{"formula": "L10 CuNi", "case": "(110) slab, 13.8 Å film", "xc": "LDA", "remark": "doubtful", "mean density of states in a window of roughly ±0.2 eV centred on E_F [states/eV per atom]": 1.253}